formula; space group; case; theory; remark; result
AlN; -; scandium on the aluminum site, neutral, averaged over directions; PBEsol (partly with r2SCAN force constants) + T-matrix and Boltzmann transport; the same calculation in r2SCAN missed its lab check; "kL (300 K, defect conc. 1e17 cm⁻³) 312 W/mK; lattice thermal conductivity at 300 K for a defect concentration of 1 × 10¹⁸ cm⁻³ 309 W/mK; κph (T = 300 K, n_def = 1 × 10¹⁹ cm⁻³) 281 W/mK; κL at 300 K with 1 × 10²⁰ defects/cm³ 185 W/mK; kL (300 K, defect conc. 1e21 cm⁻³) 77.4 W/mK"
4H-SiC; P63mc; Br on C's site, 4H polytype, hexagonal (h) C site, charge +3, no free-carrier scattering, 1e20 defects/cm³, averaged over directions; HSE06 (partly with r2SCAN force constants) + T-matrix and Boltzmann transport; "the same calculation in r2SCAN missed its lab check on dopants that give free carriers; the defect's scattering is probably a little low; from a small supercell, whose images affect the defect strongly"; "300 K lattice thermal conductivity with phonon MFPs boundary-limited to 20 nm 24.3 W/mK; 300 K lattice thermal conductivity with phonon MFPs boundary-limited to 100 nm 48.7 W/mK; 300 K lattice thermal conductivity with phonon MFPs boundary-limited to 1000 nm 80.2 W/mK"
AlAs; -; oxygen interstitial, neutral, 1e20 defects/cm³; PBEsol (partly with r2SCAN force constants) + T-matrix and Boltzmann transport; "the same calculation in r2SCAN missed its lab check; from a small supercell, whose images affect the defect strongly; rough, as an atom is too loosely held to be harmonic"; κL (300 K, massless defect, IFC perturbation only) 40.2 W/mK
GaInZnO4; R3m; arsenic on the indium site, ordered model, neutral, 1e20 defects/cm³, averaged over directions; HSE06 (partly with r2SCAN force constants) + T-matrix and Boltzmann transport; "the same calculation in r2SCAN missed its lab check; the real, disordered material conducts heat much less well"; "300 K lattice thermal conductivity with phonon MFPs boundary-limited to 20 nm 5.15 W/mK; 300 K lattice thermal conductivity with phonon MFPs boundary-limited to 100 nm 8.78 W/mK; 300 K lattice thermal conductivity with phonon MFPs boundary-limited to 1000 nm 14.8 W/mK"